Task: estimate the r²SCAN result for the (010) surface of Ca3MnN3 (Cmcm) (ending in Ca over 2 Ca, from the bulk band edges) (remark: The ionisation energy lies outside the usual range, so it may be wrong).
Answer: EA 1.22 eV

Task: estimate the HSE result for the (10-11) surface of alpha-B6O (outermost layer O, subsurface 2 B, from the bulk band edges).
Answer: EA 3.84 eV

Task: estimate the HSE result for the (101) surface of SrAu2SnS4 (#23) (outermost layer a half-occupied layer of Au, subsurface S, from the bulk band edges).
Answer: EA 4.45 eV

Task: estimate the r²SCAN result for the (001) surface of Sr2V2O7 (#2) (outermost layer O, subsurface O and SrO, from the bulk band edges).
Answer: EA 3.46 eV

Q: What does HSE give for the (100) surface of Ba3ScBi3 (#14) (outermost layer BaBi, subsurface Ba, from the bulk band edges)?
A: The EA is 2.34 eV.

Task: estimate the HSE result for the (103) surface of Ba2Mn2OSe2F2 (I4/mmm) (ending in Se over F, from the bulk band edges).
Answer: EA 1.83 eV

Measurements on Y2O3 (Ia-3) find an electron affinity of 1.84 eV.
Q: What does r²SCAN give for the (110) surface of cubic Y2O3 (#206) (outermost layer YO2, subsurface O, 2 Y, O, YO2 and YO3, from the bulk band edges)?
A: The EA is 0.64 eV.

Task: estimate the r²SCAN+rVV10 result for the (110) surface of AgAlTeSe (Cc) (ending in Se over Al, from the bulk band edges).
Answer: EA 4.02 eV

Q: What does r²SCAN give for the (001) surface of Ca3SnS4 (#123) (outermost layer CaS, subsurface CaS and CaS, from the bulk band edges)?
A: The EA is 2.38 eV.

Task: estimate the r²SCAN result for the (001) surface of Ge7Si25 (#1) (outermost layer Ge3Si, subsurface GeSi3, from the bulk band edges).
Answer: EA 4.17 eV

Q: What does r²SCAN+U give for the (210) surface of CrTiMoO6 (#102) (outermost layer 3 O, subsurface 3 O, CrTiMo and 3 O, from the bulk band edges)?
A: The EA is 5.51 eV.

Q: What does HSE give for the (010) surface of ordered Ba0.25Sr0.75O (#65) (outermost layer BaSrO2, subsurface Sr2O2, from the bulk band edges)?
A: The EA is -0.32 eV.